K contact on 3C-SiC(110) | r2SCAN | interface energy: 2.09 J/m2
MoP contact on AlGaN2(000-1) | r2SCAN | interface energy: 0.92 J/m2
WIr3 contact on GaN(0001) | r2SCAN | interface energy: 1.80 J/m2
Ni2Si on Si(111), with segregated Bi | r2SCAN | interface energy: 1.05 J/m2
VB2 contact on AlGaN2(000-1) | r2SCAN | interface energy: 2.25 J/m2
Tm contact on AlP(110) | r2SCAN | interface energy: -1.20 J/m2
Er contact on CdS(10-10) | r2SCAN | interface energy: -4.26 J/m2
MgAg contact on α-Ga2O3(0001) | r2SCAN | interface energy: -3.88 J/m2
LuB2 contact on Si(001) | r2SCAN | interface energy: 1.34 J/m2
Ru2P contact on Si(001) | r2SCAN | interface energy: 0.35 J/m2
Au3Zn contact on AlP(110) | r2SCAN | interface energy: 0.80 J/m2
W contact on BeTe(110) | r2SCAN | interface energy: 2.22 J/m2
HfSn contact on c-BN(001) | r2SCAN | interface energy: 2.82 J/m2
NbC contact on InAlAs2(110) | r2SCAN | interface energy: 0.79 J/m2
PdH on Si(111) | r2SCAN | interface energy: -1.04 J/m2
VIr contact on ZnO(0001) | r2SCAN | interface energy: -0.73 J/m2
Rh contact on Ge(111) | r2SCAN | interface energy: -1.71 J/m2
Ti3Ga contact on diamond(001) | r2SCAN | interface energy: 2.58 J/m2
NbB2 contact on diamond(001) | r2SCAN | interface energy: 4.33 J/m2
TaRu contact on AlN(000-1) | r2SCAN | interface energy: 2.04 J/m2
TiZn2 contact on ZnO(000-1) | r2SCAN | interface energy: -0.76 J/m2
TaCr2 contact on 6H-SiC(0001) | r2SCAN | interface energy: 2.17 J/m2
InP3 contact on 4H-SiC(0001) | r2SCAN | interface energy: 1.58 J/m2
Ti2Pd contact on InGaAs2(001) | r2SCAN | interface energy: 0.19 J/m2
Y2Au contact on α-Ga2O3(0001) | r2SCAN | interface energy: -6.24 J/m2
Nb3Te4 contact on ZnS(001) | r2SCAN | interface energy: 0.79 J/m2
Er3Si5 on Si(111), with segregated N | r2SCAN | interface energy: -0.25 J/m2
NbSi2 contact on AlN(10-10) | r2SCAN | interface energy: 2.70 J/m2
TaC contact on GaN(0001) | r2SCAN | interface energy: -0.19 J/m2
TiOs on diamond(001) | r2SCAN | interface energy: 3.93 J/m2
Ti3Pd5 contact on Si(110) | r2SCAN | interface energy: -0.05 J/m2
ScGe on Si(110) | r2SCAN | interface energy: 0.40 J/m2